DFT results

reaction MoH2Cp2* → MoHCp2* + H* on Mo/Si-terminated tetragonal MoSi2(110) by rev-vdW-DF2 → Mo-H distance in the transition state (breaking bond) 2.90 Å, magnitude of the transition state's imaginary frequency (rigid slab) 193 cm-1, net Bader charge on the adsorbate in the transition state -0.64 e, zero-point correction to the forward barrier -0.04 eV